DFT results

crystal & space group & case & functional & remark & result & experimental value \\
\hline
Ta2Se5 & Pmmn & -2% biaxial strain in the (001) plane & r2SCAN+D3(BJ) & - & direction-averaged hole mass mh (harmonic mean) 0.618 m_e; total energy per atom referenced to zero strain 5.535 meV atom⁻¹; average in-plane normal stress (+ tensile, − compressive) -1.388 GPa & - \\
MgAg2ZrSe4 & No. 82 & +2.4% biaxial strain in the (001) plane & GGA-PBEsol & - & direction-averaged hole mass mh (harmonic mean) 0.962 m_e; total energy per atom referenced to zero strain 2.840 meV atom⁻¹; average in-plane normal stress (+ tensile, − compressive) 0.715 GPa & - \\
Lu2CN2O2 & No. 164 & - & r²SCAN & - & direction-averaged hole mass mh (harmonic mean) 2.092 m_e; isotropic shear modulus μ (Hill approximation) 22.41 GPa; Young's modulus E in the Hill approximation 63.80 GPa; c11 196.4 GPa; c12 101.9 GPa & - \\
RbB3S5 & No. 1 & on the lattice of KB3S5 & r2SCAN-L & doubtful & direction-averaged hole mass mh (harmonic mean) 2.857 m_e & - \\
InGa2TeSe2 & - & sheet, +1% uniaxial strain in its plane, at right angles to a shortest lattice vector & SCAN & - & direction-averaged hole mass mh (harmonic mean) 0.250 m_e & - \\
Li2AgF3 & P-3m1 & - & LDA & doubtful & direction-averaged hole mass mh (harmonic mean) 2.068 m_e & - \\
InNiGaF6 & P312 & - & r2SCAN+rVV10 & - & direction-averaged hole mass mh (harmonic mean) 1.432 m_e; maximum site-projected spin moment 1.752 μB & - \\
trigonal elemental selenium & - & +4.5% uniaxial strain along [11-20] & r2SCAN+D3(BJ) & - & direction-averaged hole mass mh (harmonic mean) 0.417 m_e; total energy per atom referenced to zero strain 1.340 meV atom⁻¹; uniaxial stress σ (positive in tension) 0.360 GPa & unstrained Se (trigonal, P3121): hole mass = 1.4 m_e (density-of-states) \\
LiNaAl2Se4 & No. 121 & on the lattice of LiAgAl2Se4 & GGA-PBEsol & doubtful & direction-averaged hole mass mh (harmonic mean) 1.252 m_e & - \\
Ne & Fm-3m & at 4 GPa & HSE06+D3 & doubtful & direction-averaged hole mass mh (harmonic mean) 3.719 m_e & - \\
KHCl2 & No. 11 & - & vdW-DF-cx & doubtful & direction-averaged hole mass mh (harmonic mean) 2.671 m_e & - \\
In2ZrCl6 & No. 148 & on the lattice of In2ZrBr6 & HLE17 & doubtful & direction-averaged hole mass mh (harmonic mean) 1.372 m_e & - \\
CTe2 & Pbcn & +2.4% biaxial strain in the (001) plane & rVV10 & - & direction-averaged hole mass mh (harmonic mean) 0.553 m_e; total energy per atom referenced to zero strain 1.984 meV atom⁻¹; average in-plane normal stress (+ tensile, − compressive) 0.376 GPa & - \\
CuFeBr2I2 & P1 & +2% biaxial strain in the (001) plane & GGA-PBEsol & - & direction-averaged hole mass mh (harmonic mean) 1.325 m_e; maximum site-projected spin moment 3.473 μB; total energy per atom referenced to zero strain 0.646 meV atom⁻¹; average in-plane normal stress (+ tensile, − compressive) 0.153 GPa & - \\
K2CdH4 & No. 139 & - & GGA-PBEsol & doubtful & direction-averaged hole mass mh (harmonic mean) 0.347 m_e & - \\
YAgTe2 & C2/m & - & LAK & - & direction-averaged hole mass mh (harmonic mean) 0.344 m_e & - \\
C38H22 & No. 14 & - & r²SCAN & - & direction-averaged hole mass mh (harmonic mean) 3.010 m_e & - \\
NaSrHfNbO6 & F-43m & +3% biaxial strain in the (001) plane & GGA-PBEsol & doubtful & direction-averaged hole mass mh (harmonic mean) 1.509 m_e & - \\
Pb4Sn3Te7 & R3m & - & GGA-PBEsol & doubtful: the gap is so narrow that the bands may be inverted & direction-averaged hole mass mh (harmonic mean) 0.063 m_e & - \\
BeMnS2 & I-42d & - & GGA-PBEsol & - & direction-averaged hole mass mh (harmonic mean) 1.357 m_e; maximum site-projected spin moment 3.920 μB; median optical transition energy E_med 4.967 eV & - \\
Zr2SnSSe5 & No. 156 & - & TASK & - & direction-averaged hole mass mh (harmonic mean) 0.358 m_e & - \\
MgPbP2 & No. 122 & +2.4% uniaxial strain along [001] & GAM & - & direction-averaged hole mass mh (harmonic mean) 0.211 m_e; median optical transition energy E_med 2.753 eV; total energy per atom referenced to zero strain 2.262 meV atom⁻¹; uniaxial stress σ (positive in tension) 1.177 GPa & - \\
Bi2Si3O9 & No. 176 & at 8 GPa & r²SCAN & - & direction-averaged hole mass mh (harmonic mean) 1.293 m_e & - \\
PbGeSi4N8 & No. 82 & +3% shear strain between [100] and [001] & GGA-PBEsol & doubtful & direction-averaged hole mass mh (harmonic mean) 1.389 m_e & - \\
ScInGaAlAs4 & Pm & at 1 GPa & AM05 & - & direction-averaged hole mass mh (harmonic mean) 0.149 m_e & - \\
Cd3Zn3SSe5 & No. 156 & - & GGA-PBEsol & - & direction-averaged hole mass mh (harmonic mean) 0.243 m_e; isotropic shear modulus μ (Hill approximation) 19.56 GPa; Young's modulus E in the Hill approximation 52.71 GPa; c11 81.52 GPa; c12 44.62 GPa & - \\
C4F6 & R-3m & at 1.5 GPa & r2SCAN+D3(BJ) & doubtful & direction-averaged hole mass mh (harmonic mean) 8.428 m_e & - \\
CBrN & R3m & - & r2SCAN+D3(BJ) & - & direction-averaged hole mass mh (harmonic mean) 1.657 m_e; isotropic shear modulus μ (Hill approximation) 5.92 GPa; Young's modulus E in the Hill approximation 15.05 GPa; c11 13.03 GPa; c12 4.57 GPa & - \\
CsMgIrCl6 & P312 & - & HSEsol & doubtful & direction-averaged hole mass mh (harmonic mean) 3.133 m_e & - \\
thiourea (thiocarbamide) & No. 62 & +2.4% uniaxial strain along [001] & rVV10 & - & direction-averaged hole mass mh (harmonic mean) 1.286 m_e; total energy per atom referenced to zero strain 0.345 meV atom⁻¹; uniaxial stress σ (positive in tension) 0.330 GPa & - \\
Li4CdN2 & C2/m & +1.2% biaxial strain in the (0001) plane & GGA-PBEsol & - & direction-averaged hole mass mh (harmonic mean) 1.163 m_e; median optical transition energy E_med 3.638 eV; total energy per atom referenced to zero strain 1.014 meV atom⁻¹; average in-plane normal stress (+ tensile, − compressive) 1.586 GPa & - \\
wurtzite-kesterite CZSiS & - & -1.5% uniaxial strain along [100], other dimensions held & r²SCAN & - & direction-averaged hole mass mh (harmonic mean) 0.859 m_e; total energy per atom referenced to zero strain 2.455 meV atom⁻¹; uniaxial stress σ (positive in tension) -2.768 GPa & - \\